{"compound": "C₈H₆N₂O₂S₄", "space_group": "P1̄, #2", "system": "at 6 GPa", "method": "HSE06+D3", "average electron effective mass [m0]": 0.51}
{"compound": "C₈H₈ClNO₆", "space_group": "P1̄, #2", "system": "at 4 GPa", "method": "r2SCAN+D3(BJ)", "average electron effective mass [m0]": 2.00}